CaSO4 in P6422, Mg substituting for Ca, 1 in 6 by vdW-DF3-opt1 (remark: doubtful: it includes the strain energy of another functional's geometry) => substitution energy E_sub 2.29 eV
Nb5Cr4Fe in P4/mmm, (101) facet, film thickness 9.0 Å by optB88-vdW => calculated band gap E_g 0.00 eV
Mg2FeCo3 in R-3m, neutral Fe vacancy, 24-atom supercell, elemental reference states by GGA-PBEsol => energy of formation 1.30 eV
V6GaRh in Pm-3 by MS-PBEl => calculated band gap E_g 0.00 eV
Y5SiSe4 in I4/m, (100) surface, 9.0 Å film by DFT-LDA => average DOS within approximately ±0.2 eV of the Fermi level 0.461 states/eV per atom
AlB2-type ScZn2, neutral antisite Zn on the Sc sublattice, supercell size: 36 atoms, chemical potential limit: Sc-rich by MACE-MPA-0 (machine-learned potential) => energy of formation 1.77 eV
BaTa2O6 in P-31m by MS2 => calculated band gap E_g 4.59 eV; vs experiment: BaTa2O6 (orthorhombic): band gap = 4.1 eV
MnC2O6 in R-3, nanosheet, 1-layer slab by r²SCAN => EA 5.72 eV
In2PBi in I-42d by r²SCAN => unit-cell parameter a 6.343 Å, lattice constant c 12.50 Å, ρ 6.203 g/cm3, mean nearest-neighbour distance 2.664 Å, shortest interatomic distance d_min 2.586 Å
Rb2Na2Cu2SbP in Pm by r2SCANh => calculated band gap E_g 1.01 eV
Ag2ZnSiO4 in Pc, Cr substituting for Si, 1 in 4 by HSE (remark: doubtful) => calculated largest spacing between adjacent energy levels near the Fermi level 1.571 eV
Nb3Ir4Zn in P4/mmm, (110) surface, 4.0 Å film by HSE12 (remark: doubtful: it includes the strain energy of another functional's geometry) => γ_surf 2.52 J/m2
Mg3La4Ag in P4/mmm, neutral Ag vacancy, 32-atom supercell, elemental reference states by optPBE-vdW (remark: doubtful: it includes the strain energy of another functional's geometry) => energy of formation 1.39 eV
Ti2MnSe3S3 in Cm by r2SCAN+rVV10 => E_form -1.23 eV per atom
Ta7Ir6 in R-3m, (10-11) surface, 4.5 Å film by r²SCAN => electron work function 4.32 eV
YNbN2 in Pnma, (010) facet, film thickness 8.1 Å by HSE (remark: doubtful: it includes the strain energy of another functional's geometry) => γ_surf 2.07 J/m2